Calculated properties

Calculations on Sr2BiFeO6 (P21/m) with G0W0@r2SCAN yield a least direct gap within one spin by G0W0 from r2SCAN of 2.08 eV, a splitting of the conduction edge between the spins by G0W0 from r2SCAN of 0.00 eV, a band gap by G0W0 from r2SCAN of 1.85 eV and a splitting of the valence edge between the spins by G0W0 from r2SCAN of 0.00 eV.